Computed values

When wurtzite AlN with O on 6.25% of the anion sites and compensating vacancies on 2.08% of the cation sites ((0001) film at -1% biaxial strain, Al47N45O3 cell, uniform polarization reversal through the layered hexagonal structure) is calculated with r²SCAN, the c-axis spontaneous polarization, half the polarization change on switching is 135.3 μC/cm2.

We ran LDA on Zn-doped wurtzite BeO with Zn on 8.33% of cation sites (stress-free, one quasi-random Be44Zn4O48 cell, uniform polarization reversal through the layered hexagonal structure) and found that its c-axis spontaneous polarization, half the polarization change on switching is 121.9 μC/cm2.

We ran GGA-PBEsol on Y-doped ferroelectric HfO2 (Pca21, 6.25% cation substitution, 1.56% of O sites vacant for charge compensation) with dopants filling adjacent (001) cation planes one after another (stress-free, Hf30Y2O63 cell, uniform polarization reversal through the tetragonal structure) and found that its c-axis spontaneous polarization, half the polarization change on switching is 50.1 μC/cm2.

We ran LDA on wurtzite Zn0.67Mg0.33O with aluminum substituted on 8.33% of cation sites and a compensating cation-vacancy concentration of 4.17% of cation sites (stress-free, one quasi-random Zn26Mg16Al4O48 cell, uniform polarization reversal through the layered hexagonal structure) and found that its c-axis spontaneous polarization, half the polarization change on switching is 76.8 μC/cm2.